Computed values

1. LaSe$_5$Y$_4$ (C2/m): r²SCAN (ρλ)_max (worst transport axis) 16.3 ×10⁻¹⁶ Ω m²
2. Mn4Co3Ru (Pmmm): r²SCAN enthalpy of formation -0.1 eV atom⁻¹
3. ScIrZn2 (I4/mmm): r²SCAN Sc 3d electron count per atom (filled states) 2.2, mean energy of the filled scandium 3d states measured from the Fermi level -3.00 eV, Ir 5d electron count per atom (filled states) 8.3, mean energy of the filled iridium 5d states measured from the Fermi level -2.93 eV, Zn 3d electron count per atom (filled states) 9.9, mean energy of the filled zinc 3d states measured from the Fermi level -7.78 eV
4. HfInMnS$_3$ (Cmcm): r²SCAN (remark: metallic, and in good metals electrons carry most of the heat) K/G 1.70, compressional wave velocity 3.63 km/s, shear wave velocity 2.08 km/s, mean sound velocity v$_m$ 2.31 km/s, θ$_{Debye}$ 250 K, minimum lattice thermal conductivity κ$_{min}$ 0.57 W m⁻¹ K⁻¹
5. PtBr2Cl2 (Cmmm): r2SCAN+rVV10 calculated spin-orbit-corrected direct band-gap energy 0.96 eV
6. Ba5Nb2O10 (Cmc21): r²SCAN CBM effective mass 1.20 mₑ
7. InP$_3$Rb$_6$S$_{14}$ (C2/c): r2SCAN+rVV10 d$_{NN}$(P–S) 2.00 angstrom, shortest S–S bond length 2.06 angstrom, d$_{NN}$(In–S) 2.59 angstrom, d$_{NN}$(Rb–S) 3.18 angstrom
8. HfS$_2$Sn (R-3m): HSE06 calculated band gap including spin-orbit coupling 0.00 eV
9. Sc5Pd4In (P4/mmm): r²SCAN (remark: metallic, and in good metals electrons carry most of the heat) K/G 2.73, compressional wave velocity 4.84 km/s, shear wave velocity 2.40 km/s, mean sound velocity v$_m$ 2.70 km/s, θ$_{Debye}$ 302 K, minimum lattice thermal conductivity κ$_{min}$ 0.76 W m⁻¹ K⁻¹
10. CH3NdO7S (P41): r2SCAN+rVV10 shear modulus G 26.9 GPa, Young's modulus of elasticity 67.5 GPa, Poisson ratio 0.26, volumetric mass density 3.68 g/cm^3, inverse volume compressibility 45.6 GPa, A$_U$ 1.2
11. FrNa$_2$P (Pmmn): r2SCAN+rVV10 shifted to the HSE06 gap refractive index extrapolated to infinite wavelength 2.64, high-frequency relative permittivity 6.98, index of refraction at 589 nm 2.96, long-wavelength birefringence 0.236, optical anisotropy Δn (589 nm) 0.476, direct optical absorption onset E$_{onset}$ at 1 μm⁻¹ 0.94 eV
12. Sc2FeSnSi (C2/m): r²SCAN volume per atom 19 Å³/atom